Simulation summary

| Formula | Case | Functional | Remark | Defect charge q stable over the whole In0.5Ga0.5As bandgap [e] |
|---|---|---|---|---|
| As dangling bond (backed by one Al, one Ga and one In) with Se in place of the As near the interface of Al2O3 on As-terminated In0.5Ga0.5As(001) | depth 0.8 Å in In0.5Ga0.5As from interface 2, between its lower As-terminated (001) face and Al2O3 | HSE06 hybrid DFT | one site in one model; shallow levels aren't counted | 0.00 |